clean TiN(100) surface, Mo(CO)6 adsorbed on a full inhibitor layer of (dimethylamino)dimethyl(octyl)silane (bound by SiMe2(nOct)(NMe2) → SiC12H28N* + ½ H2; 1.1 per nm²), less one molecule per cell,, A = 1.78 nm² per cell; transition-state theory on r²SCAN+rVV10 (remark: not checked against measurements; its electronic state is in doubt; with estimated vibrations); Arrhenius E_a for molecular desorption at 250 °C: 1.83 eV; log10 A (s⁻¹), molecular desorption, 250 °C: 18.9; base-10 logarithm of the rate constant for desorption of the intact molecule in s⁻¹ at 150 °C: -2.9; base-10 logarithm of the rate constant for desorption of the intact molecule in s⁻¹ at 250 °C: 1.3; base-10 logarithm of the rate constant for desorption of the intact molecule in s⁻¹ at 350 °C: 4.1
amorphous HfO2 surface with an OH density of 6.7 nm⁻², acetone adsorbed, A = 1.19 nm² per cell; transition-state theory on optB88-vdW//r²SCAN+rVV10 (remark: not checked against measurements; one patch of a glass that a learned potential made); Arrhenius E_a for molecular desorption at 250 °C: 0.97 eV; base-10 logarithm of the rate constant for desorption of the intact molecule in s⁻¹ at 150 °C: 5.6; base-10 logarithm of the rate constant for desorption of the intact molecule in s⁻¹ at 250 °C: 7.9; base-10 logarithm of the rate constant for desorption of the intact molecule in s⁻¹ at 350 °C: 9.4; base-10 logarithm of the rate constant for desorption of the intact molecule in s⁻¹ at 450 °C: 10.4
amorphous WO3 surface bearing 4.1 OH groups per square nanometer, a model of the native oxide on W metal, HfCl4 adsorbed on a full inhibitor layer of 3-hexyne (bound by hexyne + H* → C6H11*; 2.7 per nm²), less one molecule per cell,, A = 1.46 nm² per cell; transition-state theory on r²SCAN+rVV10 (remark: not checked against measurements; one patch of a glass that a learned potential made; the adsorbed precursor has a lower state, perhaps behind a barrier; with estimated vibrations); Arrhenius E_a for molecular desorption at 250 °C: 0.95 eV; log10 A (s⁻¹), molecular desorption, 250 °C: 16.6; base-10 logarithm of the rate constant for desorption of the intact molecule in s⁻¹ at 150 °C: 5.3; base-10 logarithm of the rate constant for desorption of the intact molecule in s⁻¹ at 250 °C: 7.4; base-10 logarithm of the rate constant for desorption of the intact molecule in s⁻¹ at 350 °C: 8.9
hydroxylated rutile SnO2(110), with 4.7 terminal OH and 4.7 bridging OH per nm², tricarbonyl(2,3-dimethylbutadiene)ruthenium adsorbed, 1.29 nm² cell; transition-state theory on optB88-vdW//r²SCAN+rVV10 (remark: not checked against measurements; sensitive to the slab's thickness); Arrhenius E_a for molecular desorption at 250 °C: 0.67 eV; base-10 logarithm of the rate constant for desorption of the intact molecule in s⁻¹ at 150 °C: 9.6; base-10 logarithm of the rate constant for desorption of the intact molecule in s⁻¹ at 250 °C: 11.2; base-10 logarithm of the rate constant for desorption of the intact molecule in s⁻¹ at 350 °C: 12.2; base-10 logarithm of the rate constant for desorption of the intact molecule in s⁻¹ at 450 °C: 12.9
amorphous Al2O3 surface with an OH density of 7.2 nm⁻², WOCl4 adsorbed on a full inhibitor layer of (dimethylamino)trimethylsilane (bound by SiMe3(NMe2) + H* → SiC3H9* + C2H7N; 2.7 per nm²), A = 1.11 nm² per cell; transition-state theory on HSE06-D3(BJ)//r²SCAN+rVV10 (remark: not checked against measurements; one patch of a glass that a learned potential made; the slab has a lower form; with estimated vibrations); Arrhenius E_a for molecular desorption at 400 °C: 0.74 eV; base-10 logarithm of the rate constant for desorption of the intact molecule in s⁻¹ at 250 °C: 9.6; base-10 logarithm of the rate constant for desorption of the intact molecule in s⁻¹ at 400 °C: 11.2; base-10 logarithm of the rate constant for desorption of the intact molecule in s⁻¹ at 550 °C: 12.2
dried amorphous SiO2, with strained, exposed Si and 1.4 free OH per nm², bis(cyclopentadienyl)ruthenium adsorbed, 1.45 nm² cell; transition-state theory on rev-vdW-DF2//r²SCAN+rVV10 (remark: not checked against measurements; one patch of a glass that a learned potential made; the slab has a lower form); Arrhenius E_a for molecular desorption at 250 °C: 0.61 eV; base-10 logarithm of the rate constant for desorption of the intact molecule in s⁻¹ at 150 °C: 9.0; base-10 logarithm of the rate constant for desorption of the intact molecule in s⁻¹ at 250 °C: 10.4; base-10 logarithm of the rate constant for desorption of the intact molecule in s⁻¹ at 350 °C: 11.4; base-10 logarithm of the rate constant for desorption of the intact molecule in s⁻¹ at 450 °C: 12.0
GaN(0001) with θ(OH) = 0.75 and θ(H2O) = 0.25 per top-layer Ga atom, MoCl5 adsorbed, A = 1.05 nm² per cell; transition-state theory on r²SCAN+rVV10 (remark: not checked against measurements; a lower, reacted state exists; includes a surface proton's move; the polar slab has an unscreened field; the slab has a lower form); Arrhenius E_a for molecular desorption at 250 °C: 1.91 eV; log10 A (s⁻¹), molecular desorption, 250 °C: 19.8; base-10 logarithm of the rate constant for desorption of the intact molecule in s⁻¹ at 150 °C: -2.9; base-10 logarithm of the rate constant for desorption of the intact molecule in s⁻¹ at 250 °C: 1.4; base-10 logarithm of the rate constant for desorption of the intact molecule in s⁻¹ at 350 °C: 4.4; base-10 logarithm of the rate constant for desorption of the intact molecule in s⁻¹ at 450 °C: 6.5
bare TaN(100), cubic phase, distorted, (cyclopentadienyl)trimethoxohafnium adsorbed, A = 1.54 nm² per cell; transition-state theory on rev-vdW-DF2//r²SCAN+rVV10 (remark: not checked against measurements; a structure isn't fully relaxed; its electronic state is in doubt; the ideal slab's distortion is peculiar to this cell); Arrhenius E_a for molecular desorption at 250 °C: 3.81 eV; base-10 logarithm of the rate constant for desorption of the intact molecule in s⁻¹ at 150 °C: -21.8; base-10 logarithm of the rate constant for desorption of the intact molecule in s⁻¹ at 250 °C: -13.1; base-10 logarithm of the rate constant for desorption of the intact molecule in s⁻¹ at 350 °C: -7.3; base-10 logarithm of the rate constant for desorption of the intact molecule in s⁻¹ at 450 °C: -3.0
pristine W(110), SiH3(NSi2H6) adsorbed on a full inhibitor layer of aniline (bound by aniline → C6H6N* + ½ H2; 2.7 per nm²), less one molecule per cell,, A = 1.48 nm² per cell; transition-state theory on optB88-vdW//r²SCAN+rVV10 (remark: not checked against measurements; with estimated vibrations); Arrhenius E_a for molecular desorption at 250 °C: 3.10 eV; base-10 logarithm of the rate constant for desorption of the intact molecule in s⁻¹ at 150 °C: -15.4; base-10 logarithm of the rate constant for desorption of the intact molecule in s⁻¹ at 250 °C: -8.3; base-10 logarithm of the rate constant for desorption of the intact molecule in s⁻¹ at 350 °C: -3.5
Si(100)-(2×1), with one NH2 and one H on each dimer, and every NH2 on the same side of the row, HfCl4 adsorbed on a full inhibitor layer of butanethiol (bound by BuSH + NH2* → C4H9S* + NH3; 3.4 per nm²), 1.18 nm² cell; transition-state theory on rev-vdW-DF2//r²SCAN+rVV10 (remark: not checked against measurements; with estimated vibrations); Arrhenius E_a for molecular desorption at 250 °C: 0.71 eV; base-10 logarithm of the rate constant for desorption of the intact molecule in s⁻¹ at 150 °C: 8.5; base-10 logarithm of the rate constant for desorption of the intact molecule in s⁻¹ at 250 °C: 10.2; base-10 logarithm of the rate constant for desorption of the intact molecule in s⁻¹ at 350 °C: 11.2
pristine Co(0001), MoCl5 adsorbed on a full inhibitor layer of butanal (bound by butanal → C4H7O* + ½ H2; 6.1 per nm²), less one molecule per cell,, A = 1.47 nm² per cell; transition-state theory on rev-vdW-DF2//r²SCAN+rVV10 (remark: not checked against measurements; it binds more strongly between the inhibitors; the adsorbed precursor is ionized, so this holds only at about one per cell; the inhibitors move aside, over an unknown barrier; the reference layer relaxed to a lower form; with estimated vibrations); Arrhenius E_a for molecular desorption at 400 °C: 0.93 eV; base-10 logarithm of the rate constant for desorption of the intact molecule in s⁻¹ at 250 °C: 7.9; base-10 logarithm of the rate constant for desorption of the intact molecule in s⁻¹ at 400 °C: 9.9; base-10 logarithm of the rate constant for desorption of the intact molecule in s⁻¹ at 550 °C: 11.1
pristine Cu(111), bis(acetylacetonato)dicarbonylruthenium adsorbed, A = 1.48 nm² per cell; transition-state theory on optB88-vdW//r²SCAN+rVV10 (remark: not checked against measurements; the adsorbed molecule has a nearly broken bond); Arrhenius E_a for molecular desorption at 250 °C: 1.35 eV; base-10 logarithm of the rate constant for desorption of the intact molecule in s⁻¹ at 150 °C: 2.4; base-10 logarithm of the rate constant for desorption of the intact molecule in s⁻¹ at 250 °C: 5.5; base-10 logarithm of the rate constant for desorption of the intact molecule in s⁻¹ at 350 °C: 7.6; base-10 logarithm of the rate constant for desorption of the intact molecule in s⁻¹ at 450 °C: 9.0
pristine Mo(110), MoF6 adsorbed on a full inhibitor layer of ethanol (bound by EtOH → C2H5O* + ½ H2; 5.9 per nm²), A = 1.54 nm² per cell; transition-state theory on rev-vdW-DF2//r²SCAN+rVV10 (remark: not checked against measurements; the adsorbed precursor is ionized, so this holds only at about one per cell; with estimated vibrations); Arrhenius E_a for molecular desorption at 400 °C: 1.83 eV; base-10 logarithm of the rate constant for desorption of the intact molecule in s⁻¹ at 250 °C: -2.4; base-10 logarithm of the rate constant for desorption of the intact molecule in s⁻¹ at 400 °C: 1.6; base-10 logarithm of the rate constant for desorption of the intact molecule in s⁻¹ at 550 °C: 4.1
pristine C54-TiSi2(001), bis(ethylbenzene)molybdenum adsorbed, A = 1.57 nm² per cell; transition-state theory on optB88-vdW//r²SCAN+rVV10 (remark: not checked against measurements; a structure isn't fully relaxed; the adsorbed molecule has a nearly broken bond; the slab has a lower form); Arrhenius E_a for molecular desorption at 250 °C: 2.67 eV; base-10 logarithm of the rate constant for desorption of the intact molecule in s⁻¹ at 150 °C: -12.0; base-10 logarithm of the rate constant for desorption of the intact molecule in s⁻¹ at 250 °C: -5.9; base-10 logarithm of the rate constant for desorption of the intact molecule in s⁻¹ at 350 °C: -1.8; base-10 logarithm of the rate constant for desorption of the intact molecule in s⁻¹ at 450 °C: 1.1
disordered RuO2 layer on Ru(0001), with 3.8 OH per nm² (a model of ruthenium's native oxide), HfCl4 adsorbed on a full inhibitor layer of butanethiol (bound by BuSH + OH* → C4H9S* + H2O; 3.8 per nm²), A = 1.57 nm² per cell; transition-state theory on optB88-vdW//r²SCAN+rVV10 (remark: not checked against measurements; its electronic state is in doubt; one patch of a glass that a learned potential made; with estimated vibrations); Arrhenius E_a for molecular desorption at 250 °C: 1.22 eV; base-10 logarithm of the rate constant for desorption of the intact molecule in s⁻¹ at 150 °C: 4.2; base-10 logarithm of the rate constant for desorption of the intact molecule in s⁻¹ at 250 °C: 7.0; base-10 logarithm of the rate constant for desorption of the intact molecule in s⁻¹ at 350 °C: 8.9
Cu2O(100) with 5.6 bridging OH per nm² (a model of copper's native oxide), carrying the product of O-H* + Ru(acac)2(CO)2 → O-Ru(acac)(CO)2* + Hacac, H2 adsorbed, A = 1.43 nm² per cell; transition-state theory on optB88-vdW//r²SCAN+rVV10 (remark: not checked against measurements; the precursor's own reaction is doubtful; the reference surface relaxed to a lower form); Arrhenius E_a for molecular desorption at 250 °C: 0.42 eV; base-10 logarithm of the rate constant for desorption of the intact molecule in s⁻¹ at 150 °C: 10.5; base-10 logarithm of the rate constant for desorption of the intact molecule in s⁻¹ at 250 °C: 11.5; base-10 logarithm of the rate constant for desorption of the intact molecule in s⁻¹ at 350 °C: 12.1; base-10 logarithm of the rate constant for desorption of the intact molecule in s⁻¹ at 450 °C: 12.6
amorphous Si3N4 surface with 4.3 NH2 nm⁻² and 4.3 NH nm⁻², HfCl4 adsorbed on a full inhibitor layer of (3-aminopropyl)triethoxysilane (bound by APTES → SiC9H22NO3* + H*; 1.7 per nm²), less one molecule per cell,, A = 1.16 nm² per cell; transition-state theory on rev-vdW-DF2//r²SCAN+rVV10 (remark: not checked against measurements; one patch of a glass that a learned potential made; the slab has a lower form; with estimated vibrations); Arrhenius E_a for molecular desorption at 250 °C: 2.10 eV; base-10 logarithm of the rate constant for desorption of the intact molecule in s⁻¹ at 150 °C: -6.3; base-10 logarithm of the rate constant for desorption of the intact molecule in s⁻¹ at 250 °C: -1.5; base-10 logarithm of the rate constant for desorption of the intact molecule in s⁻¹ at 350 °C: 1.8
model of the native oxide film on cobalt, wurtzite CoO(0001) with bridging OH at a surface density of 5.7 nm⁻², bis(ethylbenzene)molybdenum adsorbed, A = 1.40 nm² per cell; transition-state theory on HSE06-D3(BJ)//r²SCAN+rVV10 (remark: not checked against measurements); Arrhenius E_a for molecular desorption at 250 °C: 0.98 eV; base-10 logarithm of the rate constant for desorption of the intact molecule in s⁻¹ at 150 °C: 6.7; base-10 logarithm of the rate constant for desorption of the intact molecule in s⁻¹ at 250 °C: 8.9; base-10 logarithm of the rate constant for desorption of the intact molecule in s⁻¹ at 350 °C: 10.4; base-10 logarithm of the rate constant for desorption of the intact molecule in s⁻¹ at 450 °C: 11.5
hydroxylated (-111) surface of monoclinic ZrO2, with 4.5 bridging OH groups per nm², MoCl5 adsorbed on a full inhibitor layer of ethanol (bound by EtOH + OH* → C2H5O* + H2O; 4.5 per nm²), less one molecule per cell,, A = 1.33 nm² per cell; transition-state theory on r²SCAN+rVV10 (remark: not checked against measurements; with estimated vibrations); Arrhenius E_a for molecular desorption at 400 °C: 1.75 eV; log10 A (s⁻¹), molecular desorption, 400 °C: 17.8; base-10 logarithm of the rate constant for desorption of the intact molecule in s⁻¹ at 250 °C: 0.9; base-10 logarithm of the rate constant for desorption of the intact molecule in s⁻¹ at 400 °C: 4.7; base-10 logarithm of the rate constant for desorption of the intact molecule in s⁻¹ at 550 °C: 7.1
bare NiSi(010) surface, indexed in Pnma with b as the shortest axis, MoF6 adsorbed, A = 1.13 nm² per cell; transition-state theory on r²SCAN+rVV10 (remark: not checked against measurements; a lower, reacted state exists; the adsorbed molecule has a nearly broken bond; the slab has a lower form); Arrhenius E_a for molecular desorption at 250 °C: 3.45 eV; log10 A (s⁻¹), molecular desorption, 250 °C: 15.8; base-10 logarithm of the rate constant for desorption of the intact molecule in s⁻¹ at 150 °C: -25.3; base-10 logarithm of the rate constant for desorption of the intact molecule in s⁻¹ at 250 °C: -17.4; base-10 logarithm of the rate constant for desorption of the intact molecule in s⁻¹ at 350 °C: -12.1; base-10 logarithm of the rate constant for desorption of the intact molecule in s⁻¹ at 450 °C: -8.3
amorphous MoO3 with 4.1 OH per nm² (a model of molybdenum's native oxide), HfCl4 adsorbed on a full inhibitor layer of ethanol (bound by EtOH + OH* → C2H5O* + H2O; 3.4 per nm²), less one molecule per cell,, 1.46 nm² cell; transition-state theory on r²SCAN+rVV10 (remark: not checked against measurements; one patch of a glass that a learned potential made; with estimated vibrations); Arrhenius E_a for molecular desorption at 250 °C: 1.64 eV; log10 A (s⁻¹), molecular desorption, 250 °C: 17.8; base-10 logarithm of the rate constant for desorption of the intact molecule in s⁻¹ at 150 °C: -1.8; base-10 logarithm of the rate constant for desorption of the intact molecule in s⁻¹ at 250 °C: 2.0; base-10 logarithm of the rate constant for desorption of the intact molecule in s⁻¹ at 350 °C: 4.5
bare β-Mo2N(001), (dimethylamino)trimethylsilane adsorbed, 1.44 nm² cell; transition-state theory on r²SCAN+rVV10 (remark: not checked against measurements; r2SCAN+rVV10's magnetism here may be an artefact; the slab has a lower form); Arrhenius E_a for molecular desorption at 250 °C: 1.56 eV; log10 A (s⁻¹), molecular desorption, 250 °C: 19.7; base-10 logarithm of the rate constant for desorption of the intact molecule in s⁻¹ at 150 °C: 1.1; base-10 logarithm of the rate constant for desorption of the intact molecule in s⁻¹ at 250 °C: 4.7; base-10 logarithm of the rate constant for desorption of the intact molecule in s⁻¹ at 350 °C: 7.1; base-10 logarithm of the rate constant for desorption of the intact molecule in s⁻¹ at 450 °C: 8.8
bare Ru(0001), tris(acetylacetonato)iridium adsorbed on a full inhibitor layer of (dimethylamino)trimethylsilane (bound by SiMe3(NMe2) → SiC5H14N* + ½ H2; 1.9 per nm²), less one molecule per cell,, 1.57 nm² cell; transition-state theory on optB88-vdW//r²SCAN+rVV10 (remark: not checked against measurements; with estimated vibrations); Arrhenius E_a for molecular desorption at 250 °C: 1.23 eV; base-10 logarithm of the rate constant for desorption of the intact molecule in s⁻¹ at 150 °C: 8.1; base-10 logarithm of the rate constant for desorption of the intact molecule in s⁻¹ at 250 °C: 10.9; base-10 logarithm of the rate constant for desorption of the intact molecule in s⁻¹ at 350 °C: 12.8